At the HSE06 on r²SCAN geometries level, an O atom (bonded to 3 Ga; 3.83 Å from the defect) at an O vacancy (charge +2; the missing O was bonded to 4 Ga; nearest metals Ga at 2.1 Å, Ga at 2.2 Å, Ga at 2.3 Å, Ga at 2.4 Å and Ga at 3.3 Å) in Ga2O3 with an amorphous structure (remark: such values missed their lab check; a learned potential made the glass) shows a quadrupole coupling C_Q of ¹⁷O of 5.70 MHz.
According to HSE06-D3(BJ)//r²SCAN+rVV10, the reaction C2H3O2* + H2O → AcOH + OH* at a full inhibitor layer of acetic acid (bound by AcOH + OH* → C2H3O2* + H2O; 3.4 per nm²) on model native oxide of W: a-WO3, 4.1 OH nm⁻² (1.46 nm² periodic slab model) (remark: r2SCAN+rVV10 missed its lab check on layers' densities and losses; one patch of a glass that a learned potential made; other bonds change too) has a reaction energy (from the separated reactants to the adsorbed products) of -1.09 eV, a reaction energy (from the separated reactants to the separated products) of -0.61 eV and a desorption energy of the gaseous product of 0.48 eV.
According to DD-PBE0 on HSE06 geometries, a titanium interstitial defect in Si (charge +1, spin 3/2, about Td symmetry, nucleus: Si with 4 Si at 2.35 to 2.42 Å and 1 Ti at 2.77 Å, 2.77 Å from the atom with the most spin, mean of 6 alike) has a net spin on the atom (in its Voronoi cell) of 0.112 electrons.
According to DFT-HSE06, substitutional rhenium on the silicon site in β-Si3N4 in P63/m, no. 176 (spin state with total moment 1 μB for defect charge -2 and 0 μB for defect charge -3) (remark: one charge is never the lowest (negative U); such energies were too low in their lab check) has a vertical emission energy if radiative (electron capture at charge -2) of 1.21 eV, a vertical photoionization energy (electron release from charge -3) of 3.02 eV, a vertical emission energy if radiative (hole capture at charge -3) of 2.75 eV and a vertical photoionization energy (hole release from charge -2) of 4.56 eV.
According to r²SCAN+rVV10, an unsupported 8-cation-layer (101) slab cleaved from ferroelectric o-HfO2 (Pca21) (polar c axis, OH⁻ groups added to the positive face and H⁺ ions to the negative face, 2 of each per 36 Å² surface cell) (remark: not checked against measurements) has a mean bond length of O bound to 2 cations (at the polarization's positive face) of 2.09 Å, a mean Bader charge of O bound to 2 cations (at the polarization's positive face) of -1.34 e, a mean bond length of O bound to 3 cations (at the polarization's positive face) of 2.12 Å, a mean Bader charge of O bound to 3 cations (at the polarization's positive face) of -1.31 e, a mean bond length of OH bound to 2 cations (at the polarization's positive face) of 2.21 Å and a mean Bader charge of OH bound to 2 cations (at the polarization's positive face) of -0.71 e.
According to RPBE, a single Nb adatom on one layer of pseudomorphic Nb on Mo(110) (remark: the same calculation in r2SCAN+rVV10 missed its lab check on metal adatoms; the added element's arrangement is assumed) has an adsorption energy from the free atom (negative if bound) of -4.733 eV.
At the HSE06 (partly with r²SCAN force constants) + T-matrix and Boltzmann transport level, substitutional zinc on the indium site in bixbyite In2O3 (1 × 10²⁰ cm⁻³ defects in the -1 charge state on C2 indium sites, excluding phonon scattering by free carriers) (remark: the same calculation in r2SCAN missed its lab check on dopants that give free carriers; the defect's scattering is probably a little low) shows a mean phonon-defect scattering rate from the force-constant change alone (0.5 THz) of 0.013 ns⁻¹, a mean phonon-defect scattering rate from the force-constant change alone (1 THz) of 0.21 ns⁻¹, a mean phonon-defect scattering rate from the force-constant change alone (1.5 THz) of 1.2 ns⁻¹, a mean phonon-defect scattering rate from the force-constant change alone (2 THz) of 4.7 ns⁻¹, a mean phonon-defect scattering rate from the force-constant change alone (3 THz) of 44 ns⁻¹ and a mean phonon-defect scattering rate from the force-constant change alone (4 THz) of 56 ns⁻¹.
According to LC-ωPBE-D3(BJ)/SMD//B3LYP-D4 with no outer waters, the aqueous conversion of [Cd(C2H7NO)(H2O)4]²⁺ (octahedral, singlet, ligand bound by 1 alcohol OH and 1 amine N, protonated at coordinated alcohol O) to [Cd(C2H7NO)(H2O)5]²⁺ (octahedral, singlet, ligand bound by 1 amine N, protonated at alcohol O) (balanced by liquid water; ligand, in any protonation state: ethanolamine) (remark: not checked against measurements) has a standard Gibbs energy change at 25 °C of 21.5 kJ/mol.